Computed values

InGaZnO4 (amorphous, quench rate = 270 K/ps), O atom (bonded to 2 In and 1 Ga at 1.89 to 2.19 Å), melt-quench model no. 4, without defects by HSE06 on r2SCAN geometries (remark: such values missed their lab check; a learned potential made the glass) → C_Q(¹⁷O) 5.10 MHz